CoNiAl4 (P4/mmm) was studied in EAM (force field), where its average volume per atom equals 14.9 Å^3/atom. Within DFT-PBEsol, WNi2Ag (P4/mmm) is found to have an average volume per atom of 13.2 Å^3/atom.